1. cubic Cu (Fm-3m), free-standing 3.1 nm thick (111) film, 15 atomic layers thick, top surface covered by an ordered nitrogen overlayer at 9 atoms nm⁻², T = 300 K, current ∥ [10-1], from atomic-sphere projections: DFT-r2SCAN (remark: the adsorbed layer is unstable against desorbing as molecules) proportion of conductance from surface states in the ballistic limit (weight within 5 Å of the surface exceeding 75%) 1 %
2. cubic Ta (Im-3m), free-standing 3.98 nm thick (110) film, decomposed using atomic-sphere projections, conduction along [1-1-1] at 300 K, film of 17 atomic planes: DFT-r2SCAN proportion of conductance from surface states in the ballistic limit (weight within 5 Å of the surface exceeding 75%) 2 %